Relaxed structures from a DFT study of an ordered monolayer of the sulfonic acid C18H38O3S (R-SO3H → RSO3* + H*, R = octadecyl, H* on a surface anion) on bare wurtzite ZnO(10-10)

They can include metastable forms, forms that only their symmetry keeps from distorting, and reference structures, such as a clean host or a free molecule. Many lattices were held, and may come from another functional. Learned potentials proposed many of the starting structures, and made any amorphous part.

A slab (36 C, 76 H, 30 O, 2 S and 24 Zn atoms), relaxed in rev-vdW-DF2 with the first 24 atoms held:
168
Lattice="-6.4513 5.1962 0 -3.2257 -5.1962 0 0 0 54" pbc="T T F"
O -4.84 -3.225 1
O -8.066 1.972 1
O -4.84 1.972 1
Zn -8.07 0.163 1.344
Zn -4.844 0.163 1.344
Zn -1.618 0.163 1.344
Zn -3.227 -2.618 1.815
Zn -6.453 2.578 1.815
Zn -3.227 2.578 1.815
O -6.457 -0.655 1.964
O -3.231 -0.655 1.964
O -6.457 4.541 1.964
O -3.223 -3.256 3.765
O -6.449 1.941 3.765
O -3.223 1.941 3.765
Zn -6.452 -0.017 3.878
Zn -3.227 -0.017 3.878
Zn -6.452 5.179 3.878
Zn -4.836 -2.64 4.675
Zn -8.061 2.556 4.675
Zn -4.836 2.556 4.675
O -8.065 -0.666 4.758
O -4.839 -0.666 4.758
O -1.613 -0.666 4.758
O -4.852 -3.243 6.598
Zn -8.051 -0.035 6.649
Zn -4.842 -0.037 6.647
Zn -1.606 -0.031 6.648
O -8.059 1.946 6.587
O -4.836 1.946 6.607
Zn -3.225 -2.631 7.557
O -6.446 -0.683 7.622
O -3.229 -0.638 7.603
Zn -3.229 2.518 7.616
Zn -6.457 2.555 7.578
O -6.435 4.535 7.582
O -3.227 -3.267 9.418
Zn -3.126 -0.083 9.514
Zn -6.413 -0.01 9.463
Zn -0.071 -0.046 9.472
O -6.454 1.94 9.475
O -3.235 1.931 9.556
O -8.037 -0.684 10.396
O -4.827 -0.732 10.419
O -1.58 -0.699 10.443
Zn -4.798 -2.771 10.491
Zn -1.622 -2.6 10.465
Zn -4.852 2.505 10.495
H -8.137 -0.239 11.28
H -4.651 -0.374 11.35
O -8.549 1.375 12.019
O -5.492 2.36 12.337
O -4.349 -2.893 12.415
O -3.982 0.456 12.618
S -3.169 -3.568 13.06
S -4.957 1.325 13.316
H -2.143 -1.509 13.524
O -3.515 -4.765 13.786
H -6.598 -2.259 13.954
O -6.042 0.622 13.976
C -2.448 -2.364 14.154
H -7.993 2.327 14.532
C -4.057 2.289 14.528
H -4.268 -1.42 14.828
H -5.675 3.698 14.773
H -3.454 1.563 15.098
C -3.396 -1.933 15.268
C -5.011 3.09 15.411
H -2.167 -0.197 15.657
H -3.772 -2.82 15.811
H -6.872 -0.478 15.789
H -5.65 2.388 15.978
C -2.676 -0.99 16.238
C -7.493 -1.177 16.374
H -9.199 0.127 16.615
H -4.459 0.136 16.725
H -1.87 -1.54 16.762
H -6.801 -1.762 17.01
C -8.456 -0.382 17.259
C -3.62 -0.355 17.258
H -7.22 1.377 17.49
H -2.406 1.414 17.519
H -4.085 -1.144 17.882
H -5.807 4.117 17.9
C -7.753 0.652 18.138
C -2.921 0.665 18.155
H -3.048 -3.306 18.463
H -4.683 1.867 18.521
H -6.968 0.155 18.742
H -2.121 0.166 18.735
C -8.707 1.404 19.066
C -3.873 1.388 19.107
H -5.893 -2.024 19.312
H -7.509 3.194 19.283
H -9.229 0.676 19.719
H -4.373 0.646 19.761
C -8.015 2.455 19.936
C -3.181 2.442 19.97
H -3.326 -1.532 20.289
H -4.93 3.673 20.294
H -7.211 1.973 20.526
H -5.607 -3.233 20.569
C -2.52 -2.011 20.88
C -4.139 3.187 20.897
H -6.146 -0.234 21.117
H -1.325 -0.219 21.098
H -3.025 -2.751 21.532
H -4.662 2.457 21.548
C -1.833 -0.957 21.75
C -6.673 -0.96 21.768
H -8.418 0.282 22.078
H -3.593 0.258 22.092
H -1.031 -1.436 22.344
H -5.884 -1.446 22.375
C -7.634 -0.208 22.688
C -2.793 -0.224 22.688
H -4.818 -3.633 22.912
H -6.418 1.567 22.919
H -3.306 -0.962 23.337
H -8.167 -0.936 23.333
C -6.946 0.837 23.565
C -2.109 0.829 23.562
H -2.244 -3.124 23.882
H -3.866 2.052 23.891
H -6.158 0.348 24.171
H -1.313 0.348 24.163
C -7.908 1.584 24.489
C -3.072 1.568 24.492
H -5.094 -1.844 24.719
H -6.698 3.364 24.717
H -3.592 0.833 25.139
H -8.435 0.854 25.135
C -5.612 -2.579 25.368
C -7.219 2.63 25.365
H -7.368 -1.356 25.705
H -2.523 -1.341 25.701
H -4.817 -3.064 25.967
H -6.426 2.143 25.964
C -6.571 -1.84 26.302
C -1.726 -1.825 26.298
H -5.365 -0.057 26.517
H -0.521 -0.042 26.513
H -2.242 -2.559 26.949
H -3.861 2.622 26.953
C -5.877 -0.791 27.172
C -1.03 -0.779 27.167
H -7.626 0.436 27.532
H -2.779 0.446 27.541
H -5.076 -1.276 27.762
H -6.677 3.932 27.753
C -6.821 -0.048 28.117
C -1.97 -0.04 28.119
H -3.99 -3.454 28.3
H -5.612 1.732 28.296
H -7.327 -0.776 28.783
H -2.471 -0.771 28.784
C -6.106 1.004 28.967
C -1.251 1.008 28.97
H -7.85 2.25 29.378
H -2.993 2.247 29.406
H -3.656 -4.676 29.529
H -5.292 0.517 29.536
C -7.038 1.743 29.926
C -2.176 1.738 29.943
H -4.859 -2.698 30.527
H -6.499 2.506 30.51
H -7.507 1.045 30.64
H -2.637 1.033 30.655

A slab (36 C, 76 H, 30 O, 2 S and 24 Zn atoms), relaxed in rev-vdW-DF2 with the first 24 atoms held:
168
Lattice="-6.4513 5.1962 0 -3.2257 -5.1962 0 0 0 54" pbc="T T F"
O -4.84 -3.225 1
O -8.066 1.972 1
O -4.84 1.972 1
Zn -8.07 0.163 1.344
Zn -4.844 0.163 1.344
Zn -1.618 0.163 1.344
Zn -3.227 -2.618 1.815
Zn -6.453 2.578 1.815
Zn -3.227 2.578 1.815
O -6.457 -0.655 1.964
O -3.231 -0.655 1.964
O -6.457 4.541 1.964
O -3.223 -3.256 3.765
O -6.449 1.941 3.765
O -3.223 1.941 3.765
Zn -6.452 -0.017 3.878
Zn -3.227 -0.017 3.878
Zn -6.452 5.179 3.878
Zn -4.836 -2.64 4.675
Zn -8.061 2.556 4.675
Zn -4.836 2.556 4.675
O -8.065 -0.666 4.758
O -4.839 -0.666 4.758
O -1.613 -0.666 4.758
O -4.821 -3.236 6.608
Zn -8.064 -0.032 6.642
Zn -1.613 -0.021 6.642
O -8.07 1.945 6.586
O -4.845 1.939 6.595
Zn -4.832 -0.049 6.659
Zn -3.202 -2.653 7.614
O -6.465 -0.659 7.598
O -3.204 -0.666 7.603
Zn -6.466 2.539 7.575
Zn -3.229 2.547 7.569
O -6.452 4.535 7.602
Zn -6.47 5.163 9.449
O -3.184 -3.276 9.518
Zn -3.287 -0.087 9.507
Zn -6.381 -0.004 9.479
O -3.23 1.901 9.455
O -6.507 1.983 9.472
Zn -4.859 -2.565 10.398
O -8.065 -0.714 10.404
O -4.859 -0.67 10.413
Zn -4.842 2.437 10.411
O -1.59 -0.75 10.457
Zn -8.09 2.436 10.688
H -7.962 -0.382 11.329
H -1.642 -0.216 11.297
O -4.917 -3.803 12.033
O -7.089 1.23 12.107
O -2.957 -2.416 12.449
O -4.914 2.323 12.39
S -3.858 -3.432 13.056
S -5.989 1.53 13.082
O -3.202 -4.615 13.583
H -7.205 3.429 13.733
H -5.451 -1.917 13.835
O -5.495 0.352 13.756
C -4.776 -2.619 14.348
C -6.691 2.634 14.294
H -4.997 3.899 14.718
H -5.374 -3.425 14.811
H -3.333 -1.101 14.798
H -7.452 2.014 14.8
C -3.89 -1.882 15.345
C -5.681 3.233 15.271
H -5.073 2.437 15.739
H -3.15 -2.569 15.795
H -0.776 -0.572 15.837
H -5.611 -0.741 15.966
C -6.442 4.029 16.338
C -4.74 -1.229 16.438
H -8.307 0.502 16.491
H -3.54 0.557 16.535
H -6.968 3.324 17.012
H -5.137 -2.007 17.118
C -8.811 -0.214 17.171
C -3.97 -0.182 17.241
H -4.067 -4.182 17.667
H -8.004 -0.768 17.688
H -5.725 0.982 17.727
H -3.11 -0.65 17.758
C -3.208 -4.647 18.192
H -2.043 -2.825 18.264
C -4.851 0.547 18.253
H -3.711 2.382 18.291
H -0.425 -0.174 18.905
C -2.461 -3.566 18.974
H -5.266 -0.185 18.974
C -4.122 1.651 19.016
H -4.232 -2.422 19.463
H -8.044 1.183 19.495
H -3.248 1.222 19.544
H -5.891 2.803 19.487
C -3.354 -2.846 19.988
H -2.244 -0.989 20.049
C -5.015 2.38 20.018
H -7.131 -0.96 20.061
H -3.76 -3.588 20.704
H -5.424 1.646 20.741
C -7.525 -1.703 20.782
C -2.646 -1.734 20.764
H -4.441 -0.623 21.246
H -1.766 -2.154 21.29
H -6.64 -2.122 21.3
H -6.085 4.61 21.28
C -8.422 -0.997 21.798
C -3.554 -1.028 21.772
H -7.336 0.874 21.839
H -2.481 0.851 21.814
H -3.944 -1.772 22.495
C -2.861 0.102 22.536
H -5.584 3.455 22.521
C -7.719 0.126 22.561
H -4.671 1.18 23.036
H -3.069 -3.982 23.063
H -6.828 -0.281 23.077
H -1.968 -0.298 23.056
H -5.963 -2.498 23.565
C -8.622 0.823 23.578
C -3.77 0.797 23.552
H -7.575 2.716 23.601
H -8.993 0.076 24.308
H -4.134 0.05 24.285
C -3.086 1.944 24.298
C -7.933 1.962 24.329
H -7.026 1.574 24.833
H -2.174 1.564 24.799
H -4.903 2.994 24.834
H -3.295 -2.177 24.857
H -6.207 -0.657 25.333
C -3.986 2.622 25.332
C -2.383 -2.555 25.36
H -1.371 -0.644 25.371
H -2.732 -3.31 26.092
C -6.531 -1.419 26.069
C -1.702 -1.406 26.103
H -4.325 1.868 26.069
H -5.605 -1.787 26.551
H -8.356 -0.405 26.641
H -7.231 3.416 26.588
H -3.528 -0.392 26.671
C -7.423 -0.758 27.121
H -6.435 1.169 27.106
H -1.614 1.184 27.127
C -2.595 -0.744 27.153
C -6.753 0.409 27.847
H -7.732 -1.518 27.865
H -2.905 -1.502 27.899
C -1.924 0.425 27.873
H -5.824 0.054 28.334
H -0.991 0.073 28.354
H -8.569 1.441 28.403
H -3.738 1.453 28.44
H -5.032 -2.173 28.932
C -7.649 1.072 28.894
C -2.813 1.088 28.924
H -6.639 3.006 28.919
C -5.346 -2.953 29.646
H -7.98 0.308 29.623
C -6.961 2.223 29.627
H -3.135 0.327 29.66
H -4.442 -3.302 30.172
H -6.062 1.871 30.16
H -6.007 -2.479 30.389
H -7.628 2.695 30.366

A slab (36 C, 76 H, 30 O, 2 S and 24 Zn atoms), relaxed in rev-vdW-DF2 with the first 24 atoms held:
168
Lattice="9.677 0 0 0 5.1962 0 0 0 54" pbc="T T F"
O 1.611 1.972 1
O 4.837 1.972 1
O 8.062 1.972 1
Zn 1.607 0.163 1.344
Zn 4.833 0.163 1.344
Zn 8.059 0.163 1.344
Zn 3.224 2.578 1.815
Zn 6.45 2.578 1.815
Zn 9.676 2.578 1.815
O 3.22 4.541 1.964
O 6.446 4.541 1.964
O 9.671 4.541 1.964
O 0.003 1.941 3.765
O 3.228 1.941 3.765
O 6.454 1.941 3.765
Zn -0.001 5.179 3.878
Zn 3.225 5.179 3.878
Zn 6.45 5.179 3.878
Zn 1.616 2.556 4.675
Zn 4.841 2.556 4.675
Zn 8.067 2.556 4.675
O 1.612 4.53 4.758
O 4.838 4.53 4.758
O 8.064 4.53 4.758
O 1.606 1.939 6.609
O 8.066 1.944 6.591
O 4.847 1.96 6.603
Zn 4.818 5.178 6.635
Zn 8.078 5.162 6.644
Zn 1.6 5.146 6.663
Zn 9.665 2.523 7.619
Zn 3.222 2.55 7.577
Zn 6.47 2.558 7.573
O 3.235 4.538 7.6
O 6.44 4.545 7.573
O 9.66 4.512 7.605
Zn 6.434 0.02 9.395
O 3.272 1.923 9.483
O 9.639 1.878 9.501
O 6.498 1.979 9.487
Zn 0.074 5.1 9.52
Zn 3.122 5.147 9.502
Zn 1.618 2.536 10.421
Zn 4.856 2.533 10.412
O 1.619 4.451 10.404
O 4.838 4.538 10.401
O 7.998 4.47 10.351
Zn 8.113 2.44 10.636
H 7.955 4.854 11.262
H 4.892 4.776 11.379
O 7.255 1.122 12.169
O 1.586 1.867 12.317
O 9.145 3.105 12.312
O 5.174 2.382 12.409
S 5.984 1.244 12.941
H 1.735 4.582 12.884
O 5.228 5.185 12.961
S 0.575 2.585 13.171
C 1.329 4.072 13.775
H 0.483 4.679 14.135
H 7.615 3.34 14.205
O 0.128 1.771 14.286
H 3.271 3.394 14.467
C 6.424 1.581 14.638
H 3.131 0.68 14.765
H 7.208 0.827 14.823
C 2.356 3.86 14.878
C 6.927 2.981 14.987
H 6.073 3.679 15.018
H 5.529 1.303 15.216
C 2.681 0.012 15.525
H 1.944 3.173 15.639
H 1.736 0.499 15.825
H 8.781 4.751 16.01
H 8.495 2.203 16.234
C 7.661 2.918 16.336
H 4.572 4.671 16.446
H 4.178 1.993 16.678
C 3.593 5.102 16.74
C 8.22 4.256 16.827
H 6.983 2.505 17.107
H 7.388 4.94 17.088
C 3.812 1.256 17.419
H 3.16 4.391 17.469
H 0.349 3.491 17.737
H 2.836 1.651 17.763
H 0.423 0.835 17.865
C 9.145 4.092 18.039
H 5.741 0.754 18.247
H 5.421 3.254 18.434
C 9.612 0.22 18.648
C 4.784 1.196 18.591
H 8.628 3.497 18.818
H 8.727 0.8 18.977
C 5.063 2.558 19.216
H 4.396 0.502 19.36
H 1.805 4.716 19.488
H 4.117 2.994 19.594
H 1.732 2.041 19.741
C 0.892 0.046 19.83
H 7.012 2.016 19.968
H 6.837 4.514 20.124
C 6.087 2.497 20.344
C 1.287 1.365 20.497
H 0.426 4.577 20.584
H 0.373 1.879 20.855
C 6.437 3.863 20.925
H 5.713 1.836 21.148
H 3.178 0.688 21.308
H 5.513 4.359 21.283
H 3.08 3.205 21.568
C 2.262 1.2 21.665
H 8.363 3.278 21.708
H 8.235 0.589 21.866
C 7.444 3.782 22.068
C 2.652 2.523 22.328
H 1.819 0.526 22.423
H 1.739 3.028 22.701
C 7.812 5.138 22.659
H 7.039 3.13 22.866
H 6.892 0.452 23.006
H 4.553 1.84 23.111
H 4.49 4.354 23.345
C 3.647 2.363 23.479
H 0.044 4.524 23.464
H 9.604 1.838 23.652
C 8.801 5.032 23.816
C 4.059 3.689 24.119
H 3.213 1.701 24.253
C 9.172 1.182 24.432
H 3.156 4.212 24.492
H 8.378 4.374 24.598
H 8.252 1.692 24.778
H 5.963 3.006 24.893
H 5.902 0.325 25.127
H 1.391 0.538 25.249
C 5.06 3.53 25.265
H 1.299 3.05 25.426
C 0.475 1.059 25.596
C 5.474 4.857 25.902
H 4.628 2.869 26.04
C 0.86 2.403 26.21
H 4.571 0.182 26.279
H 0.037 0.406 26.376
H 9.621 2.924 26.55
H 7.391 4.203 26.666
H 7.273 1.512 26.954
H 2.747 1.745 27.041
C 6.476 4.697 27.046
H 2.682 4.262 27.15
C 1.84 2.287 27.377
C 6.853 0.823 27.712
H 6.057 4.011 27.806
C 2.249 3.641 27.955
H 5.934 1.314 28.089
H 1.394 1.664 28.176
H 1.344 4.179 28.296
H 8.761 0.169 28.489
H 8.663 2.692 28.764
H 4.154 2.993 28.793
C 7.848 0.67 28.863
C 3.242 3.526 29.11
C 8.221 2.005 29.505
H 3.547 4.517 29.486
H 7.422 5.189 29.626
H 7.332 2.504 29.924
H 2.807 2.964 29.953
H 8.95 1.877 30.321

A slab (18 C, 38 H, 19 O, 1 S and 16 Zn atoms), relaxed in rev-vdW-DF2 with the first 16 atoms held:
92
Lattice="-3.2257 5.1962 0 -3.2257 -5.1962 0 0 0 54" pbc="T T F"
O -4.84 1.972 1
O -1.615 1.972 1
Zn -4.844 0.163 1.344
Zn -1.618 0.163 1.344
Zn -3.227 -2.618 1.815
Zn -3.227 2.578 1.815
O -3.231 -0.655 1.964
O -3.231 4.541 1.964
O -3.223 -3.255 3.765
O -3.223 1.941 3.765
Zn -3.227 -0.017 3.878
Zn -3.227 5.179 3.878
Zn -4.836 2.556 4.675
Zn -1.61 2.556 4.675
O -4.839 -0.666 4.758
O -1.613 -0.666 4.758
O -4.83 1.936 6.59
O -1.621 1.954 6.598
Zn -4.84 -0.048 6.654
Zn -1.604 -0.028 6.651
Zn -3.219 -2.634 7.545
O -3.213 -0.644 7.612
Zn -3.233 2.531 7.6
O -3.232 4.518 7.604
O -3.224 -3.267 9.415
Zn -3.301 -0.061 9.512
Zn -6.358 -0.049 9.486
O -3.25 1.929 9.527
Zn -4.828 -2.592 10.396
O -1.597 -0.699 10.425
O -4.838 -0.686 10.472
Zn -4.879 2.462 10.471
H -1.541 -0.254 11.306
O -1.238 1.512 12.082
O -2.085 -3.037 12.379
H -4.075 -1.094 12.909
S -3.383 -3.323 13.083
C -3.914 -1.764 13.774
O -3.249 -4.333 14.103
H -4.9 -1.974 14.224
H -1.937 -1.06 14.336
H -3.509 0.869 14.371
C -2.938 -1.171 14.788
C -3.454 0.196 15.249
H -2.834 -1.857 15.648
H -4.495 0.095 15.606
H -3.259 2.854 15.828
H -1.562 0.953 15.982
C -2.604 0.852 16.335
C -3.152 2.223 16.734
H -4.179 2.107 17.134
H -6.195 -0.247 17.243
H -2.565 0.196 17.227
H -4.493 -2.105 17.352
C -2.291 2.96 17.757
C -2.858 4.323 18.149
H -0.657 -1.005 18.551
H -2.704 -3.342 18.673
H -2.175 2.332 18.663
H -4.209 0.008 18.774
C -5.231 -0.131 19.177
C -2.579 -3.97 19.577
H -3.598 -4.109 19.989
H -2.416 -1.237 20.097
H -5.113 -0.761 20.081
H -3.926 2.112 20.182
C -4.944 1.972 20.595
C -2.291 -1.867 20.999
H -3.31 -2.006 21.412
H -2.121 0.867 21.531
H -4.817 1.343 21.498
H -3.636 4.21 21.607
C -1.429 -1.125 22.02
C -1.998 0.232 22.43
H -3.018 0.092 22.839
H -1.303 -1.758 22.92
H -3.343 -4.089 23.045
H -5.047 -2.235 22.985
C -1.136 0.964 23.457
C -1.704 2.318 23.879
H -2.726 2.177 24.284
H -4.75 -0.162 24.411
H -1.01 0.323 24.351
H -3.048 -2.02 24.517
C -4.073 -2.151 24.916
C -4.638 -0.788 25.316
H -5.66 -0.924 25.717
H -3.969 -2.786 25.818
H -2.755 0.107 25.96
C -3.776 -0.055 26.344
H -4.198 0.931 26.599
H -3.692 -0.636 27.277

A slab (18 C, 38 H, 19 O, 1 S and 16 Zn atoms), relaxed in rev-vdW-DF2 with the first 16 atoms held:
92
Lattice="-3.2257 5.1962 0 -3.2257 -5.1962 0 0 0 54" pbc="T T F"
O -4.84 1.972 1
O -1.615 1.972 1
Zn -4.844 0.163 1.344
Zn -1.618 0.163 1.344
Zn -3.227 -2.618 1.815
Zn -3.227 2.578 1.815
O -3.231 -0.655 1.964
O -3.231 4.541 1.964
O -3.223 -3.255 3.765
O -3.223 1.941 3.765
Zn -3.227 -0.017 3.878
Zn -3.227 5.179 3.878
Zn -4.836 2.556 4.675
Zn -1.61 2.556 4.675
O -4.839 -0.666 4.758
O -1.613 -0.666 4.758
O -1.607 1.936 6.589
O -4.85 1.952 6.598
Zn -4.832 -0.03 6.652
Zn -1.615 -0.048 6.653
Zn -3.222 2.561 7.544
Zn -3.236 -2.668 7.601
O -3.231 -0.681 7.601
O -3.215 4.551 7.612
O -3.229 1.925 9.413
O -3.264 -3.271 9.529
Zn -3.132 -0.052 9.484
Zn -0.083 -0.065 9.514
O -4.825 -0.696 10.413
Zn -4.838 2.591 10.394
O -1.617 -0.697 10.474
Zn -1.665 2.467 10.474
H -4.772 -0.262 11.3
O -4.474 1.494 12.082
O -2.135 2.261 12.388
H -1.133 -1.137 12.833
S -3.424 1.929 13.089
C -4.061 3.48 13.727
H -5.439 -0.622 14.008
O -3.247 0.948 14.133
H -1.751 -2.002 14.274
C -3.089 4.266 14.605
H -0.402 0.001 14.857
H -4.216 -2.732 14.952
H -3.735 -1.249 15.796
C -4.401 -2.131 15.863
C -2.632 3.538 15.886
H -3.282 2.666 16.071
H -5.429 1.383 16.375
H -2.764 4.206 16.754
C -4.061 -2.958 17.103
H -1.411 1.291 17.075
C -2.576 -3.267 17.266
H -2.009 -2.316 17.297
H -3.686 0.196 17.77
H -4.414 -2.42 18.006
H -6.104 0.193 18.525
C -5.494 1.117 18.524
C -4.019 0.748 18.672
H -3.41 1.672 18.699
H -1.895 -0.983 19.191
H -2.595 -3.508 19.416
H -4.323 -1.023 19.879
C -3.728 -0.089 19.916
C -2.25 -0.437 20.087
H -1.656 0.497 20.126
H -3.357 3.027 20.616
H -4.081 0.456 20.814
H -2.563 -2.203 21.299
C -1.965 -1.272 21.335
C -3.714 3.573 21.512
H -3.118 4.505 21.555
H -1.592 1.843 22.068
H -2.319 -0.723 22.23
H -4.031 1.8 22.713
C -3.44 2.735 22.76
H -4.598 -1.87 23.002
C -1.964 2.391 22.956
H -3.068 -4.515 23.532
H -3.809 3.279 23.651
H -2.292 0.623 24.16
C -1.701 1.559 24.211
C -3.453 -3.982 24.425
H -2.863 -3.048 24.497
H -4.553 -0.533 24.998
H -2.079 2.105 25.098
H -0.572 -0.57 25.596
C -3.203 -4.836 25.669
C -4.953 0.015 25.869
H -4.346 0.928 25.989
H -3.585 -4.301 26.558
H -4.796 -0.613 26.76

A slab (18 C, 38 H, 19 O, 1 S and 16 Zn atoms), relaxed in rev-vdW-DF2 with the first 16 atoms held:
92
Lattice="6.4513 0 0 0 5.1962 0 0 0 54" pbc="T T F"
O 1.611 1.972 1
O 4.837 1.972 1
Zn 1.607 0.163 1.344
Zn 4.833 0.163 1.344
Zn 3.224 2.578 1.815
Zn 6.45 2.578 1.815
O 3.22 4.541 1.964
O 6.446 4.541 1.964
O 0.003 1.941 3.765
O 3.228 1.941 3.765
Zn 3.225 5.179 3.878
Zn 6.45 5.179 3.878
Zn 1.616 2.556 4.675
Zn 4.841 2.556 4.675
O 1.612 4.53 4.758
O 4.838 4.53 4.758
O 1.624 1.934 6.589
O 4.82 1.946 6.594
Zn 1.626 5.145 6.657
Zn 4.835 5.162 6.652
Zn 0.002 2.544 7.539
Zn 3.215 2.541 7.594
O 3.241 4.529 7.629
O 6.446 4.529 7.589
O 6.447 1.91 9.416
O 3.188 1.915 9.512
Zn 0.108 5.135 9.481
Zn 3.133 5.127 9.531
Zn 4.832 2.468 10.36
O 4.853 4.471 10.436
Zn 1.569 2.578 10.469
O 1.607 4.484 10.453
H 4.94 4.807 11.36
O 5.149 1.564 12.144
O 1.135 1.933 12.364
S 6.251 2.174 12.981
O 5.975 3.573 13.27
H 0.27 0.252 14.202
H 4.249 0.447 14.41
C 6.266 1.213 14.483
H 3.829 2.857 14.656
C 4.885 1.018 15.107
H 0.495 1.77 15.146
C 4.184 2.304 15.544
H 1.875 3.792 15.916
H 5.036 0.364 15.988
H 2.323 1.308 16.022
H 4.909 2.973 16.047
C 3.01 2.041 16.486
C 2.259 3.321 16.844
H 2.978 4.05 17.27
H 3.376 1.557 17.413
H 0.329 2.482 17.38
H 0.22 5.04 17.351
C 1.107 3.129 17.829
C 0.488 4.459 18.255
H 4.908 3.794 18.6
H 1.465 2.585 18.725
H 4.999 1.134 18.759
H 1.257 5.064 18.775
C 5.71 4.326 19.15
C 5.19 0.482 19.634
H 3.13 5.077 19.904
H 5.949 3.688 20.023
H 3.213 2.392 20.076
H 5.984 0.992 20.213
C 3.926 0.39 20.483
C 3.417 1.751 20.955
H 1.379 1.105 21.28
H 1.335 3.603 21.358
H 4.115 4.938 21.361
H 4.219 2.268 21.519
C 2.167 1.661 21.826
C 1.621 3.021 22.256
H 5.959 4.793 22.643
H 2.388 1.053 22.724
H 6.099 2.278 22.738
H 2.425 3.604 22.745
C 0.425 2.916 23.201
C 6.268 4.268 23.569
H 4.221 0.875 23.967
H 4.288 3.537 24.049
H 0.593 4.909 24.029
H 0.736 2.388 24.124
C 5.073 4.164 24.515
C 4.481 0.326 24.891
H 2.461 4.812 25.308
H 5.256 0.934 25.392
H 5.378 3.628 25.436
C 3.25 0.216 25.79
H 2.825 1.207 26.021
H 3.499 4.922 26.746
